DFT results

rVV10 predicts that a sheet of TiSnSe2Te2 [P2/m] (1 layer) has a workfunction of 5.4 eV.
PBEsol predicts that TaPtCuZn [F-43m] has a bulk modulus B0 of 208 GPa.
r2SCAN gives substitutional Na on the Sn site in NiAs-type PtSn (1 in 16) a mean density of states in a window of roughly ±0.4 eV centred on EF of 0.338 states/eV per atom.
r2SCAN+SOC gives the Ba2PtSi (11-20) surface [R3m] (8.6 Å film) (remark: doubtful: it includes the strain energy of another functional's geometry) a surface energy per unit area of 0.6 J/m^2.
r2SCAN gives a neutral Ge monovacancy (site 2 of 4) in SnGe5Si2 [Amm2] (32-atom cell) a calculated HOMO-LUMO gap of 0.000 eV.
LDA gives substitutional Hf on the Np site in NpP [Fm-3m] (1 in 16) a mean density of states in a window of roughly ±0.4 eV centred on EF of 2.868 states/eV per atom, a spin polarization near the Fermi level of 80.21 %, a M_tot per cell of 51.32 Bohr magnetons and a largest local magnetic moment (spin contribution) of 3.024 Bohr magnetons.
r2SCAN+D3(BJ)-ATM+SOC predicts that Ag2TeS3 [Cc] (remark: doubtful: it includes the strain energy of another functional's geometry) has a formation energy from the elements of -0.1 eV atom⁻¹.
PBEsol gives a neutral Zr-on-Zn antisite in Zr4ZnO2 [P2_1/m] (28-atom cell, from the pure elements) a defect formation enthalpy ΔHf of 2.2 eV.